Calculated properties

At the r²SCAN level, Nb6VAl (Cmmm) shows an interband ε2 (0.5 eV) of 119, an interband ε2 (0.75 eV) of 69, an interband ε2 (1 eV) of 57, an interband ε2 (1.25 eV) of 52, an interband ε2 (1.5 eV) of 41 and an interband ε2 (2 eV) of 26.
According to r²SCAN, SrAgAu$_{2}$Ga$_{2}$ (P-3m1, #164) has an interband ε2 (3 eV) of 10 and an interband ε2 (5 eV) of 4.7.
According to r²SCAN, Sc$_{4}$Ru$_{2}$ZnSn (R-3m, #166) has an interband ε2 (3 eV) of 15 and an interband ε2 (5 eV) of 9.1.
According to r²SCAN, SrAgGa3 (I4mm) has an interband ε2 (3 eV) of 14 and an interband ε2 (5 eV) of 4.4.
According to r²SCAN, CaRu$_{2}$Ge$_{2}$ (I4/mmm, #139) has an interband ε2 (0.5 eV) of 40, an interband ε2 (0.75 eV) of 35, an interband ε2 (1 eV) of 32, an interband ε2 (1.25 eV) of 19, an interband ε2 (1.5 eV) of 16 and an interband ε2 (2 eV) of 15.
At the r²SCAN level, Y$_{2}$Zn$_{3}$Sn$_{3}$ (Pmmm, #47) shows an interband ε2 (3 eV) of 11 and an interband ε2 (5 eV) of 7.5.
At the r²SCAN level, SrRhAs2 (Imm2) shows an interband ε2 (3 eV) of 11 and an interband ε2 (5 eV) of 6.8.
At the r²SCAN level, Ca$_{3}$Mg$_{4}$Ag$_{4}$ (Immm, #71) shows an interband ε2 (0.5 eV) of 131, an interband ε2 (0.75 eV) of 71, an interband ε2 (1 eV) of 38, an interband ε2 (1.25 eV) of 24, an interband ε2 (1.5 eV) of 13 and an interband ε2 (2 eV) of 6.5.